DFT results

| crystal | symmetry | method | result |
|---|---|---|---|
| Sr2Ag4Sb3As | P-4m2 | r2SCAN+rVV10 | imaginary part of the dielectric constant due to interband transitions at 0.5 eV 37; imaginary part of the dielectric constant due to interband transitions at 0.75 eV 28; imaginary part of the dielectric constant due to interband transitions at 1 eV 12; imaginary part of the dielectric constant due to interband transitions at 1.25 eV 7.5; imaginary part of the dielectric constant due to interband transitions at 1.5 eV 5.3; imaginary part of the dielectric constant due to interband transitions at 2 eV 6.9 |
| ZrMnC | P-62m | r2SCAN | imaginary part of the dielectric constant due to interband transitions at 3 eV 11; imaginary part of the dielectric constant due to interband transitions at 5 eV 10 |
| CuLa3Ni3 | Cmcm | r2SCAN | imaginary part of the dielectric constant due to interband transitions at 0.5 eV 72; imaginary part of the dielectric constant due to interband transitions at 0.75 eV 54; imaginary part of the dielectric constant due to interband transitions at 1 eV 45; imaginary part of the dielectric constant due to interband transitions at 1.25 eV 35; imaginary part of the dielectric constant due to interband transitions at 1.5 eV 29; imaginary part of the dielectric constant due to interband transitions at 2 eV 23 |
| CMn2ScSi | Cmcm | r2SCAN | imaginary part of the dielectric constant due to interband transitions at 3 eV 12; imaginary part of the dielectric constant due to interband transitions at 5 eV 9.2 |
| Li13Cd3 | Amm2 | r2SCAN | imaginary part of the dielectric constant due to interband transitions at 3 eV 3.3; imaginary part of the dielectric constant due to interband transitions at 5 eV 1.5 |
| Sr2NiZn2 | C2/m | r2SCAN | imaginary part of the dielectric constant due to interband transitions at 3 eV 5.8; imaginary part of the dielectric constant due to interband transitions at 5 eV 2.2 |
| YRuPd2Ga4 | R-3m | r2SCAN | imaginary part of the dielectric constant due to interband transitions at 3 eV 14; imaginary part of the dielectric constant due to interband transitions at 5 eV 8.7 |
| CaCoGe2Mn | I-4m2 | r2SCAN | imaginary part of the dielectric constant due to interband transitions at 3 eV 15; imaginary part of the dielectric constant due to interband transitions at 5 eV 7.6 |
| HgPd6Th | P4/mmm | r2SCAN | imaginary part of the dielectric constant due to interband transitions at 0.5 eV 24; imaginary part of the dielectric constant due to interband transitions at 0.75 eV 22; imaginary part of the dielectric constant due to interband transitions at 1 eV 22; imaginary part of the dielectric constant due to interband transitions at 1.25 eV 26; imaginary part of the dielectric constant due to interband transitions at 1.5 eV 20; imaginary part of the dielectric constant due to interband transitions at 2 eV 18 |
| BaPd4B | P6/mmm | r2SCAN | imaginary part of the dielectric constant due to interband transitions at 0.5 eV 74; imaginary part of the dielectric constant due to interband transitions at 0.75 eV 39; imaginary part of the dielectric constant due to interband transitions at 1 eV 20; imaginary part of the dielectric constant due to interband transitions at 1.25 eV 15; imaginary part of the dielectric constant due to interband transitions at 1.5 eV 21; imaginary part of the dielectric constant due to interband transitions at 2 eV 14 |
| La3Mg2Au3In | Amm2 | r2SCAN | imaginary part of the dielectric constant due to interband transitions at 0.5 eV 53; imaginary part of the dielectric constant due to interband transitions at 0.75 eV 42; imaginary part of the dielectric constant due to interband transitions at 1 eV 35; imaginary part of the dielectric constant due to interband transitions at 1.25 eV 31; imaginary part of the dielectric constant due to interband transitions at 1.5 eV 27; imaginary part of the dielectric constant due to interband transitions at 2 eV 20 |
| Pt3Rh3Ti2 | Pmmm | r2SCAN | imaginary part of the dielectric constant due to interband transitions at 0.5 eV 14; imaginary part of the dielectric constant due to interband transitions at 0.75 eV 26; imaginary part of the dielectric constant due to interband transitions at 1 eV 30; imaginary part of the dielectric constant due to interband transitions at 1.25 eV 34; imaginary part of the dielectric constant due to interband transitions at 1.5 eV 38; imaginary part of the dielectric constant due to interband transitions at 2 eV 45 |
| Mo3Sb2Ti3 | R32 | r2SCAN | imaginary part of the dielectric constant due to interband transitions at 0.5 eV 59; imaginary part of the dielectric constant due to interband transitions at 0.75 eV 52; imaginary part of the dielectric constant due to interband transitions at 1 eV 46; imaginary part of the dielectric constant due to interband transitions at 1.25 eV 41; imaginary part of the dielectric constant due to interband transitions at 1.5 eV 37; imaginary part of the dielectric constant due to interband transitions at 2 eV 33 |
| Al2Si4Y3 | C2/m | r2SCAN | imaginary part of the dielectric constant due to interband transitions at 0.5 eV 73; imaginary part of the dielectric constant due to interband transitions at 0.75 eV 51; imaginary part of the dielectric constant due to interband transitions at 1 eV 41; imaginary part of the dielectric constant due to interband transitions at 1.25 eV 35; imaginary part of the dielectric constant due to interband transitions at 1.5 eV 31; imaginary part of the dielectric constant due to interband transitions at 2 eV 22 |
| Al6CaPt4 | P-6m2 | r2SCAN | imaginary part of the dielectric constant due to interband transitions at 0.5 eV 70; imaginary part of the dielectric constant due to interband transitions at 0.75 eV 62; imaginary part of the dielectric constant due to interband transitions at 1 eV 62; imaginary part of the dielectric constant due to interband transitions at 1.25 eV 38; imaginary part of the dielectric constant due to interband transitions at 1.5 eV 18; imaginary part of the dielectric constant due to interband transitions at 2 eV 9.3 |
| AlRhTi | P-62m | r2SCAN | imaginary part of the dielectric constant due to interband transitions at 0.5 eV 28; imaginary part of the dielectric constant due to interband transitions at 0.75 eV 38; imaginary part of the dielectric constant due to interband transitions at 1 eV 42; imaginary part of the dielectric constant due to interband transitions at 1.25 eV 35; imaginary part of the dielectric constant due to interband transitions at 1.5 eV 36; imaginary part of the dielectric constant due to interband transitions at 2 eV 26 |
| CaCu | P63/mmc | r2SCAN+rVV10 | imaginary part of the dielectric constant due to interband transitions at 0.5 eV 58; imaginary part of the dielectric constant due to interband transitions at 0.75 eV 34; imaginary part of the dielectric constant due to interband transitions at 1 eV 15; imaginary part of the dielectric constant due to interband transitions at 1.25 eV 17; imaginary part of the dielectric constant due to interband transitions at 1.5 eV 12; imaginary part of the dielectric constant due to interband transitions at 2 eV 5.3 |
| B2Rh3 | R-3c | r2SCAN | imaginary part of the dielectric constant due to interband transitions at 3 eV 7.0; imaginary part of the dielectric constant due to interband transitions at 5 eV 10 |
| ZrTi5 | P-62m | r2SCAN | imaginary part of the dielectric constant due to interband transitions at 0.5 eV 48; imaginary part of the dielectric constant due to interband transitions at 0.75 eV 47; imaginary part of the dielectric constant due to interband transitions at 1 eV 46; imaginary part of the dielectric constant due to interband transitions at 1.25 eV 40; imaginary part of the dielectric constant due to interband transitions at 1.5 eV 35; imaginary part of the dielectric constant due to interband transitions at 2 eV 30 |
| CuGa3La | I4mm | r2SCAN | imaginary part of the dielectric constant due to interband transitions at 0.5 eV 58; imaginary part of the dielectric constant due to interband transitions at 0.75 eV 49; imaginary part of the dielectric constant due to interband transitions at 1 eV 39; imaginary part of the dielectric constant due to interband transitions at 1.25 eV 28; imaginary part of the dielectric constant due to interband transitions at 1.5 eV 24; imaginary part of the dielectric constant due to interband transitions at 2 eV 27 |
| YIr2In7 | I4/mmm | r2SCAN | imaginary part of the dielectric constant due to interband transitions at 0.5 eV 70; imaginary part of the dielectric constant due to interband transitions at 0.75 eV 34; imaginary part of the dielectric constant due to interband transitions at 1 eV 21; imaginary part of the dielectric constant due to interband transitions at 1.25 eV 19; imaginary part of the dielectric constant due to interband transitions at 1.5 eV 18; imaginary part of the dielectric constant due to interband transitions at 2 eV 20 |
| B2Ir5Sc2Zn | P4/mbm | r2SCAN | imaginary part of the dielectric constant due to interband transitions at 0.5 eV 28; imaginary part of the dielectric constant due to interband transitions at 0.75 eV 11; imaginary part of the dielectric constant due to interband transitions at 1 eV 16; imaginary part of the dielectric constant due to interband transitions at 1.25 eV 19; imaginary part of the dielectric constant due to interband transitions at 1.5 eV 21; imaginary part of the dielectric constant due to interband transitions at 2 eV 22 |
| Nb2Si2Ta | P4/mbm | r2SCAN | imaginary part of the dielectric constant due to interband transitions at 3 eV 15; imaginary part of the dielectric constant due to interband transitions at 5 eV 11 |
| TbMg | Pm-3m | r2SCAN | imaginary part of the dielectric constant due to interband transitions at 0.5 eV 22; imaginary part of the dielectric constant due to interband transitions at 0.75 eV 20; imaginary part of the dielectric constant due to interband transitions at 1 eV 19; imaginary part of the dielectric constant due to interband transitions at 1.25 eV 26; imaginary part of the dielectric constant due to interband transitions at 1.5 eV 29; imaginary part of the dielectric constant due to interband transitions at 2 eV 20 |
| Au2SnZn | Pmmn | r2SCAN | imaginary part of the dielectric constant due to interband transitions at 3 eV 11; imaginary part of the dielectric constant due to interband transitions at 5 eV 4.2 |
| Al2Au2BaMg | P-3m1 | r2SCAN | imaginary part of the dielectric constant due to interband transitions at 3 eV 15; imaginary part of the dielectric constant due to interband transitions at 5 eV 4.5 |
| AuBaRhSb2 | P4/nmm | r2SCAN+rVV10 | imaginary part of the dielectric constant due to interband transitions at 0.5 eV 38; imaginary part of the dielectric constant due to interband transitions at 0.75 eV 28; imaginary part of the dielectric constant due to interband transitions at 1 eV 22; imaginary part of the dielectric constant due to interband transitions at 1.25 eV 16; imaginary part of the dielectric constant due to interband transitions at 1.5 eV 13; imaginary part of the dielectric constant due to interband transitions at 2 eV 11 |
| PtBiSb | P213 | r2SCAN | imaginary part of the dielectric constant due to interband transitions at 0.5 eV 43; imaginary part of the dielectric constant due to interband transitions at 0.75 eV 37; imaginary part of the dielectric constant due to interband transitions at 1 eV 26; imaginary part of the dielectric constant due to interband transitions at 1.25 eV 37; imaginary part of the dielectric constant due to interband transitions at 1.5 eV 37; imaginary part of the dielectric constant due to interband transitions at 2 eV 35 |
| GeLuNi | Pnma | r2SCAN | imaginary part of the dielectric constant due to interband transitions at 0.5 eV 41; imaginary part of the dielectric constant due to interband transitions at 0.75 eV 18; imaginary part of the dielectric constant due to interband transitions at 1 eV 14; imaginary part of the dielectric constant due to interband transitions at 1.25 eV 17; imaginary part of the dielectric constant due to interband transitions at 1.5 eV 16; imaginary part of the dielectric constant due to interband transitions at 2 eV 17 |
| Hf5In6Zr | Cmmm | r2SCAN | imaginary part of the dielectric constant due to interband transitions at 0.5 eV 25; imaginary part of the dielectric constant due to interband transitions at 0.75 eV 19; imaginary part of the dielectric constant due to interband transitions at 1 eV 12; imaginary part of the dielectric constant due to interband transitions at 1.25 eV 13; imaginary part of the dielectric constant due to interband transitions at 1.5 eV 19; imaginary part of the dielectric constant due to interband transitions at 2 eV 18 |
| HfPt3Zn2 | P-3m1 | r2SCAN | imaginary part of the dielectric constant due to interband transitions at 3 eV 9.4; imaginary part of the dielectric constant due to interband transitions at 5 eV 9.7 |
| Cu3GaLa3 | Cmcm | r2SCAN | imaginary part of the dielectric constant due to interband transitions at 0.5 eV 85; imaginary part of the dielectric constant due to interband transitions at 0.75 eV 69; imaginary part of the dielectric constant due to interband transitions at 1 eV 51; imaginary part of the dielectric constant due to interband transitions at 1.25 eV 40; imaginary part of the dielectric constant due to interband transitions at 1.5 eV 30; imaginary part of the dielectric constant due to interband transitions at 2 eV 19 |